Computed values

compound, space group, system, method, remark, highest optical phonon frequency at Γ [cm^-1]
Sn₂Ge₃S₂Te₃, "Cm, monoclinic", +1% uniaxial strain along [100], PET-MAD-S 1.6 (machine-learned potential), without LO-TO splitting, 259